{"formula": "BaFeF5", "sg": "P21/c", "xc": "r2SCAN+U", "remark": "without LO-TO splitting", "highest-frequency Γ mode without LO–TO splitting [cm⁻¹]": 567}